DFT results

With HSE12, we obtain for the (100) surface of Nb6WPd intermetallic (space group I4/mmm, #139) (11.4 Å thick) a density of electronic states g(E) within roughly 0.2 eV on either side of the Fermi level of 0.696 states/eV per atom.
Calculations on the (100) surface of Ca2CuO3 (space group Immm) (6.5 Å film) with LDA yield a density of electronic states g(E) within roughly 0.2 eV on either side of the Fermi level of 0.240 states/eV per atom.
With SCAN+rVV10, we obtain for the (100) surface of zirconium iridium platinum silicide (Zr2IrPtSi2) (space group Pmn2_1, #31) (3.9 Å thick) (remark: doubtful: the average over energy may be far from the value at the Fermi level itself, and can even change the other way) a density of electronic states g(E) within roughly 0.2 eV on either side of the Fermi level of 0.787 states/eV per atom.
Calculations on the (10-10) surface of HfPdSi (space group P-62m) (18.9 Å film) with HSE06 yield a density of electronic states g(E) within roughly 0.2 eV on either side of the Fermi level of 0.235 states/eV per atom.
With PBEsol, we obtain for the (0001) surface of Mg4Pt3 intermetallic (space group R-3m, #166) (14.1 Å thick) (remark: doubtful) a density of electronic states g(E) within roughly 0.2 eV on either side of the Fermi level of 0.352 states/eV per atom.
Calculations on PtPdNi2 (space group R3m) with HSE06 yield a density of electronic states g(E) within roughly 0.2 eV on either side of the Fermi level of 0.404 states/eV per atom, a spin polarization near E_F of -37.07 % and a highest spin moment of any atom of 1.237 μ_B.
Calculations on a thin film exposing the (001) face of yttrium aluminum selenide (Y3AlSe2) (approximately 13 Å thick, indexed in the unit cell of the ordered structure) with HSE12s yield a density of electronic states g(E) within roughly 0.2 eV on either side of the Fermi level of 0.157 states/eV per atom.
Calculations on the (10-10) surface of Mg3Y3Pt2Al intermetallic (space group P-62m, #189) (6.4 Å thick) with PBEsol (remark: doubtful) yield a density of electronic states g(E) within roughly 0.2 eV on either side of the Fermi level of 0.744 states/eV per atom.